r²SCAN + SOC gives Ac$_3$AuO$_6$ [P2/m] a magnitude of the valence-band spin splitting of 0.00 meV, a spin-splitting parameter α of the valence band of 0.00 eV Å, a conduction-band spin splitting Δ$_c$ of 0.00 meV and a conduction-band spin-splitting coefficient α of 0.00 eV Å.

r²SCAN predicts that LaScGa6 [P4/mmm] has a DOS at the Fermi level of 0.47 per eV per atom.

r²SCAN+rVV10 gives Rb$_3$ZrSb$_2$Te$_6$ [C2/m] a Zr–Te nearest-neighbor distance of 2.96 Å, a Sb–Te nearest-neighbor distance of 3.09 Å and a Rb–Te nearest-neighbor distance of 3.59 Å.

r²SCAN gives Sc$_2$Mo$_4$Zn$_3$C$_3$ [C2/c] a (ρλ)_max (worst transport axis) of 41.9 ×10⁻¹⁶ Ω m².

r²SCAN predicts that CuIn [C2/m] has an avg. Bader vol. (Cu) of 14.3 Å³ and an avg. Bader vol. (In) of 20.2 Å³.

r²SCAN gives Nb$_2$V$_3$P$_2$ [C2/m] a V–P nearest-neighbor distance of 2.36 Å and a Nb–P nearest-neighbor distance of 2.56 Å.

r²SCAN gives Ho$_3$Ni$_6$Si$_2$ [Im-3m] a Ni–Si nearest-neighbor distance of 2.38 Å and a Ho–Ni nearest-neighbor distance of 2.78 Å.

r²SCAN predicts that Pd3Ag2 [R-3m] has an avg. Bader vol. (Pd) of 15.7 Å³ and an avg. Bader vol. (Ag) of 15.9 Å³.